Computed values

Ti3MoGa2 [P4/mmm], Al(Ga), site fraction 1/8; PET-OMat-S (machine-learned potential); substitution energy 0.2 eV
Mg2CdZnO4(100) [I-42m], 7.1 Å slab; DFT-PBEsol; electron affinity χ 6.0 eV
MgSc5Ni4 [P4/mmm]; DFT-PBEsol; mean density of states in a window of roughly ±0.2 eV centred on EF 0.745 states/eV per atom
Sc2Pd3Al [P-3m1], (10-10) surface, 7.8 Å film; DFT-HSE06; E_vac − EF 3.8 eV
CuZn2P2O8(001) [P-1], 18.4 Å slab; BEEF-vdW; largest atomic spin magnetic moment 0.616 Bohr magnetons
Y4AgZn [P4/mmm]; DFT-HSE06 (remark: doubtful: it includes the strain energy of another functional's geometry); ΔEf -0.2 eV atom⁻¹
K2MgH3F(010) [Immm], 10.1 Å slab; DFT-r2SCAN; IP 3.7 eV
Mn2Cr3AlS8 [R-3m]; DFT-HSE06; calculated maximum bandgap in the neighbourhood of the Fermi energy 1.900 eV; calculated energy gap between occupied and unoccupied states 1.900 eV; largest atomic spin magnetic moment 4.425 Bohr magnetons
VFe2Pd2Pt4 [Cm]; MACE-MPA-0 (machine-learned potential); atomic volume 15 Å^3/atom
BaWO4 [C2/c], Pd(W), site fraction 1/4; optB88-vdW (remark: doubtful: it includes the strain energy of another functional's geometry); substitution energy 11.4 eV
Sc5Si3 [P63/mcm], Cu(Si), site fraction 1/12; DFT-PBEsol; mean density of states in a window of roughly ±0.4 eV centred on EF 0.786 states/eV per atom
SrTa2V2O11 [Cm], Zr(Ta) (site 2 of 2), site fraction 1/4; N12; total spin moment ms of the cell 0.992 Bohr magnetons; largest atomic spin magnetic moment 0.179 Bohr magnetons
WMoPt2 [P4/mmm], neutral Mo vacancy, 32-atom cell; DFT-HSE06 (remark: doubtful: the average over energy may be far from the value at the Fermi level itself, and can even change the other way); mean density of states in a window of roughly ±0.4 eV centred on EF 0.521 states/eV per atom
RhAl5 [I4/mcm], Cd(Al) (2-fold site), site fraction 1/20; DFT-PBEsol; mean density of states in a window of roughly ±0.4 eV centred on EF 0.362 states/eV per atom
Cs2SrZn2Se4 [C2/m], (010) surface, 8.4 Å film; MS0; IP 4.2 eV
WCo2Ni, thin film exposing the (100) face, t_film ≈ 9 Å, surface ∥ parent {110}_tet; DFT (LDA); mean density of states in a window of roughly ±0.2 eV centred on EF 1.417 states/eV per atom
SrMg2Cu2Sn2 [R-3m], In(Mg), site fraction 1/8; HISS (remark: doubtful: this method may have relaxed the cell to another structure than the given one); mean density of states in a window of roughly ±0.4 eV centred on EF 0.181 states/eV per atom
CaMgSn2P4O16 [C2/m]; r2SCAN+rVV10 (remark: doubtful); hole eff. mass (directional harmonic avg.) 2.028 m₀
BaCaPb(001) [P4/nmm], 8.4 Å slab; r2SCAN+rVV10; IP 2.2 eV
Pd3Ni2 [C2/c]; DFT-HSE06; calculated Eg 0.0 eV
Au2Zn2Al [Cmc21], (100) surface, 8.7 Å film; DFT-PBEsol; mean NN distance 2.629 angstrom; slab thickness between the outermost nuclei 6.723 angstrom; smallest interatomic separation 2.576 angstrom
PdSnF6 [P-31c], Cr(Pd), site fraction 1/6; DFT-HSE06 (remark: doubtful: the cells may be in different spin or electronic states, so their differences needn't come from the stated change); total spin moment ms of the cell 6 Bohr magnetons
YCo2P2(100) [P4/nmm], 3.9 Å slab; DFT-PBEsol; E_vac − EF 4.0 eV
Y3Fe7Si2 [C2/m], Vac(Y)^0 (16-fold site), 36 atoms/cell; DFT-HSE06; mean density of states in a window of roughly ±0.4 eV centred on EF 0.401 states/eV per atom; spin polarisation in the vicinity of the Fermi level -29.89 %; total spin moment ms of the cell 44.57 Bohr magnetons; largest atomic spin magnetic moment 2.969 Bohr magnetons
NaPbIrH6 [F-43m]; DFT-PBEsol; CBM effective mass 0.48 m₀
ScFeSi(100) [P4/nmm], 11.7 Å slab; DFT-PBEsol; mean NN distance 2.382 angstrom; slab thickness between the outermost nuclei 9.793 angstrom; smallest interatomic separation 2.249 angstrom
Ti5In [P-62m]; MACE-MPA-0 (machine-learned potential); atomic volume 18 Å^3/atom
CdHg5S6 [P1], Vac(Hg)^0 (site 3 of 3), 24 atoms/cell; r2SCAN+D3(BJ); mean radial displacement of the defect's first coordination shell (positive outward) 0.608 angstrom; maximum host-atom displacement 0.678 angstrom
gamma-Nb4N3 [I4/mmm], Au(Nb) (5-fold site), site fraction 1/20; DFT-HSE06; mean density of states in a window of roughly ±0.4 eV centred on EF 0.308 states/eV per atom
NiHgF6 [R-3], Li(i)^0, 32 atoms/cell; vdW-DF; total spin moment ms of the cell 1 Bohr magnetons; largest atomic spin magnetic moment 0.271 Bohr magnetons
SrPd2GaSi [P4/nmm], Sb substituting for Si, 1 in 8; rev-vdW-DF2; mean density of states in a window of roughly ±0.4 eV centred on EF 0.543 states/eV per atom
MgZnGa(11-20) [P-6m2], 10.8 Å slab; DFT-PBEsol; calculated Eg 0.0 eV